Calculated properties

LaInHgSe3 (Cmcm) was studied in HSE06 hybrid DFT, where its computed VBM–CBM gap equals 1.32 eV.